Calculated properties

Q: What does PBEsol give for a neutral Y-on-Hf antisite in Y2HfZrN4 (space group P2/m) (32-atom cell, from the pure elements)?
A: The formation enthalpy is 0.30 eV.

Task: estimate the HSE06 result for neutral Zr on the In site (ZrIn) in tetragonal In2Ni3PdZr2 (space group P-4m2) (32-atom simulation cell, with respect to the elemental phases) (remark: doubtful: it includes the strain energy of another functional's geometry).
Answer: formation enthalpy 0.53 eV

Q: What does r2SCAN give for neutral Nb on the In site (NbIn) in hexagonal InNb4SiC2 (space group P-6m2) (32-atom simulation cell, with respect to the elemental phases)?
A: The formation enthalpy is 0.77 eV.

Task: estimate the r²SCAN-L result for a neutral vacancy on the Rh sublattice (VRh) (site 1 of 3) in orthorhombic Rh5Sc6Ge (space group Immm) (24-atom simulation cell, with respect to the elemental phases) (remark: doubtful: it includes the strain energy of another functional's geometry).
Answer: formation enthalpy 1.78 eV

Task: estimate the r2SCAN result for neutral Sc on the Pd site (ScPd) in rhombohedral GaAgPd2Sc4 (space group R-3m) (32-atom simulation cell, with respect to the elemental phases).
Answer: formation enthalpy 2.25 eV

Q: What does r2SCAN give for neutral Sc on the Ba site (ScBa) in tetragonal Pt2Sc2Ba (space group I4/mmm) (25-atom simulation cell, with respect to the elemental phases)?
A: The formation enthalpy is 0.73 eV.

Task: estimate the HSE06 result for a neutral vacancy on the Br sublattice (VBr) (next to 2 Mg) in orthorhombic MgRb2CsBr5 (space group Immm) (36-atom simulation cell, with respect to the elemental phases).
Answer: formation enthalpy 3.95 eV

Q: What does PET-OMAD-S (machine-learned potential) give for neutral Cu on the Ga site (CuGa) in tetragonal Ga2CuPtCa (space group I-4m2) (25-atom simulation cell, with respect to the elemental phases)?
A: The formation enthalpy is 0.91 eV.

Task: estimate the vdW-DF2 result for a neutral Mo-on-W antisite (next to 5 S and 1 Te) in WMoS3Te (space group Pm) (24-atom cell, from the pure elements) (remark: doubtful: it includes the strain energy of another functional's geometry).
Answer: formation enthalpy -0.33 eV

Task: estimate the HSE06 result for a neutral Se vacancy (site 3 of 3) in Ba2ZnSe3 (space group Pnma) (48-atom cell, from the pure elements).
Answer: formation enthalpy 3.78 eV

Task: estimate the PBEsol result for a neutral vacancy on the F sublattice (VF) in pyrite-type iron difluoride (24-atom cell, F-rich growth conditions).
Answer: formation enthalpy 4.65 eV

Q: What does rMS-RPBEl give for neutral Fe on the Co site (FeCo) in tetragonal Co2FeS4 (space group I4_1/amd) (28-atom simulation cell, with respect to the elemental phases) (remark: doubtful: it includes the strain energy of another functional's geometry)?
A: The formation enthalpy is 0.37 eV.

Task: estimate the vdW-DF-cx result for a neutral vacancy on the Zn sublattice (VZn) (4-fold site) in orthorhombic ordered Mg0.5Zn1.5SiO4 (space group Imm2) (28-atom simulation cell, with respect to the elemental phases) (remark: doubtful: it includes the strain energy of another functional's geometry).
Answer: formation enthalpy 5.12 eV

Q: What does SevenNet-l3i5+D3(BJ) (machine-learned potential) give for neutral Se on the S site (SeS) (site 3 of 3) in orthorhombic ordered ZnS0.625Se0.375 (space group Pmm2) (32-atom simulation cell, with respect to the elemental phases)?
A: The formation enthalpy is 0.42 eV.

Task: estimate the PBEsol result for neutral Hf on the In site (HfIn) (next to 4 Hf, 4 In and 4 Sc) in tetragonal In3HfSc2 (space group P4/mmm) (24-atom simulation cell, with respect to the elemental phases).
Answer: formation enthalpy 0.75 eV

Task: estimate the BLYP result for a neutral vacancy on the O sublattice (VO) (next to 3 Mn and 1 Ni) in orthorhombic nickel manganite (space group Imma) (28-atom simulation cell, with respect to the elemental phases) (remark: doubtful: it includes the strain energy of another functional's geometry).
Answer: formation enthalpy 3.78 eV

Q: What does PBEsol give for a neutral vacancy on the Th sublattice (VTh) in trigonal ThNa2As2 (space group P-3m1) (45-atom simulation cell, with respect to the elemental phases) (remark: doubtful: the cell isn't fully relaxed)?
A: The formation enthalpy is 7.39 eV.

Q: What does PET-OMAD-S (machine-learned potential) give for neutral interstitial Cd (Cd(i)) in trigonal HgCd5S3Se3 (space group P3m1) (36-atom simulation cell, with respect to the elemental phases)?
A: The formation enthalpy is 1.00 eV.

Q: What does LDA give for a neutral vacancy on the O sublattice (VO) (site 2 of 2) in trigonal Zr2O (space group P-31m) (27-atom cell, Zr-rich growth conditions) (remark: doubtful: it includes the strain energy of another functional's geometry)?
A: The formation enthalpy is -0.11 eV.

Task: estimate the HSE06 result for a neutral Cu interstitial in Y3NiCu2Al3 (space group P31m) (27-atom cell, from the pure elements) (remark: doubtful: it includes the strain energy of another functional's geometry).
Answer: formation enthalpy 1.43 eV

Task: estimate the r2SCAN result for neutral Pd on the Sc site (PdSc) (14-fold site) in rhombohedral GaAu2PdSc4 (space group R-3m) (32-atom simulation cell, with respect to the elemental phases).
Answer: formation enthalpy 0.31 eV

Task: estimate the r²SCAN+D3(BJ)+SOC result for a neutral Hg vacancy in Ag2HgGeTe4 (space group I-4) (32-atom cell, from the pure elements).
Answer: formation enthalpy 1.06 eV

Q: What does r2SCAN give for a neutral vacancy on the Ru sublattice (VRu) in tetragonal RuCs2Cl5Br (space group I4mm) (36-atom simulation cell, with respect to the elemental phases)?
A: The formation enthalpy is 4.11 eV.

Q: What does r2SCAN give for neutral Al on the Mg site (AlMg) (site 2 of 7) in orthorhombic SnAlMg14 (space group Amm2) (32-atom simulation cell, with respect to the elemental phases) (remark: doubtful: the k-mesh, or the interpolation on it, may be too coarse)?
A: The formation enthalpy is 0.19 eV.

Task: estimate the PET-MAD-S 1.6 (machine-learned potential) result for a neutral Nb vacancy in Nb6PtAl (space group Pm-3) (32-atom cell, from the pure elements).
Answer: formation enthalpy 2.35 eV

Q: What does r2SCAN give for a neutral vacancy on the Rb sublattice (VRb) (next to 4 Cu, 4 S and 1 Te) in orthorhombic ordered RbCuS0.5Te0.5 (space group Amm2) (36-atom simulation cell, with respect to the elemental phases)?
A: The formation enthalpy is 2.70 eV.

Q: What does SG4 give for neutral interstitial C (C(i)) in trigonal Nb4Ta2C3N3 (space group P-3m1) (48-atom simulation cell, with respect to the elemental phases) (remark: doubtful: it includes the strain energy of another functional's geometry)?
A: The formation enthalpy is 4.05 eV.

Task: estimate the PBEsol result for a neutral H vacancy in Cs4HClBr2 (space group P2/m) (32-atom cell, from the pure elements).
Answer: formation enthalpy 0.62 eV

Q: What does N12 give for a neutral O interstitial (O(i)) in hexagonal CuPdBa2P2 (space group P-6m2) (24-atom simulation cell, with respect to the elemental phases) (remark: doubtful: it includes the strain energy of another functional's geometry)?
A: The formation enthalpy is -3.02 eV.

Q: What does PBEsol give for a neutral vacancy on the Si sublattice (VSi) (site 3 of 3) in tetragonal NbSi7C8 (space group P-4m2) (64-atom simulation cell, with respect to the elemental phases)?
A: The formation enthalpy is 5.25 eV.

Q: What does r2SCAN give for a neutral Au-on-Pd antisite in PdAuSnBi (space group P3m1) (36-atom cell, from the pure elements)?
A: The formation enthalpy is 0.71 eV.

Task: estimate the HSE06 result for a neutral H interstitial in LaIrGe (space group P63/mmc) (24-atom cell, from the pure elements) (remark: doubtful: it includes the strain energy of another functional's geometry).
Answer: formation enthalpy -0.36 eV